Simulation summary

DFT-PBE predicts that ordered Hf<sub>0.5</sub>Ti<sub>0.5</sub>O<sub>2</sub>(100) (P-42<sub>1</sub>m, no. 113) (4.8 Å slab) has an ionisation energy of 7.76 eV.